compound, symmetry, functional, formation energy [eV/atom]
Al2C3Zr5, R-3m, DFT-r2SCAN, -0.81
TiMo4Ga2, Pmm2, DFT-r2SCAN, -0.28
ScZrN, R3m, DFT-r2SCAN, -1.42
HfRhV6, Pm, DFT-r2SCAN, -0.14